Computed values

r2SCAN gives ordered SnSi1.5Ge0.5P4 (space group No. 6) a ρ_calc of 3.362 g/cm3, a ⟨dNN⟩ of 2.299 angstrom, a lattice parameter a of 9.799 angstrom, a b-axis lattice constant of 3.714 angstrom, a unit-cell parameter c of 9.849 angstrom and a conventional unit-cell parameter β of 117.8 degrees.
r2SCAN+rVV10 predicts that MgNiH2 (space group No. 123) has a calculated electronic band gap of 0.00 eV.
PBEsol gives NbReGe2Si2 (space group No. 8) an average volume per atom of 14.4 Å³ per atom.
MACE-MPA-0 (machine-learned potential) gives Au2In5 (space group No. 139) (under 8 GPa) an average volume per atom of 21.3 Å³ per atom.
r2SCAN gives MnFe2Pt2Co7 (space group No. 25) an electronic DOS in a window of about ±0.4 eV centered on the Fermi energy of 0.764 states/eV per atom, a spin polarization near the Fermi level of -58.39 % and a largest local spin magnetic moment μ_spin of 3.744 μ_B.
PBEsol gives ordered BaHf0.5Zr0.5O3 (space group No. 123) a compression modulus of 168 GPa.
PBEsol gives TiMoAl2 (space group No. 156) an electronic DOS in a window of about ±0.4 eV centered on the Fermi energy of 0.920 states/eV per atom.
PBE predicts that rhombohedral Sb (space group No. 166) (uniaxially strained by -0.75% along [1-100]) has an average lateral strain of 0.255 %.
PBEsol gives HfMoN2 (space group P-6m2) (+1.6% biaxial strain in the (10-10) plane) an electronic DOS in a window of about ±0.2 eV centered on the Fermi energy of 0.265 states/eV per atom, a ⟨vF⟩ of 2.569 10⁵ m/s, an E_strained − E_unstrained of 10.65 meV per atom and a half-trace of the in-plane stress tensor (compression negative) of 9.857 GPa.
PBEsol gives ordered InP0.6Sb0.4 (space group No. 8) an average volume per atom of 28.8 Å³ per atom.
PET-OMAD-S+D3(BJ) (machine-learned potential) predicts that As4P3Cl3 (space group Pc) (+0.75% biaxial strain in the (001) plane) has an average volume per atom of 21.8 Å³ per atom.
PBEsol predicts that Cs2AgYCl6 (space group P4/mmm) has a Debye temperature derived from elastic moduli of 179.9 K.
PBEsol gives Sn2SiGe3 (space group No. 8) a lattice parameter a of 13.88 angstrom, a b-axis lattice constant of 4.191 angstrom, a unit-cell parameter c of 5.933 angstrom, a ρ_calc of 5.141 g/cm3, a ⟨dNN⟩ of 2.495 angstrom and a conventional unit-cell parameter β of 115.2 degrees.
rev-vdW-DF2 gives WMo2 (space group Fmmm) (+1% biaxial strain in the (100) plane) an average volume per atom of 16.0 Å³ per atom.
HSE06@PBE gives AgBiS2 (space group No. 156) a calculated smallest direct gap of 2.442 eV.
As measured, SiO2 (amorphous, fused silica) has a band gap of 9.0 eV (298 K). HSE06 predicts that SiO2 (space group No. 179) has a calculated electronic band gap of 7.36 eV.
PBE predicts that ordered LiTa0.5Nb0.5O3 (space group No. 148) has a calculated smallest direct gap of 2.976 eV.
PBEsol gives ScBa2Cu3O7 (space group No. 47) a lattice parameter a of 3.721 angstrom, a b-axis lattice constant of 3.817 angstrom, a unit-cell parameter c of 11.43 angstrom, a ρ_calc of 6.367 g/cm3, a ⟨dNN⟩ of 2.041 angstrom and a minimum first-shell coordination distance d_min of Cu of 1.861 angstrom.
GFN1-xTB (tight binding) gives Ga6Al2NP7 (space group No. 6) a G_VRH of 38.57 GPa, an E_VRH of 97.80 GPa, a Poisson's ratio (Voigt–Reuss–Hill average) of 0.268, an empirically predicted hardness HV of 5.824 GPa, a polycrystalline longitudinal sound velocity of 5.914 km/s and a polycrystalline transverse sound velocity of 3.330 km/s.
PET-OMAD-S (machine-learned potential) gives AlSb (space group R-3m) (at 2 GPa) a c11 of 83.00 GPa, a c12 of 70.05 GPa, a c13 of 60.86 GPa, a c33 of 96.32 GPa and a c44 of 11.59 GPa.
When PtNi3 (Pm-3m) is measured, the saturation moment per atom is 0.38 μB (Cu3Au type (L1_2), ordered, annealed, ordered; extrapolated to 0 K). PW91 gives L12 PtNi3 (space group No. 221) a total magnetic moment per atom of 0.62 μ_B/atom.
PBEsol predicts that Li8PbO6 (space group No. 148) (+1.6% axial strain along [0001] at fixed cross-section) has a me* of 0.64 m_0.
HSE06 predicts that Zr3VO8 (space group No. 221) (under 8 GPa) has a calculated electronic band gap of 0.00 eV.
PBE gives SnSb2S2Te2 (space group No. 119) (remark: doubtful) an electronic DOS in a window of about ±0.2 eV centered on the Fermi energy of 0.363 states/eV per atom.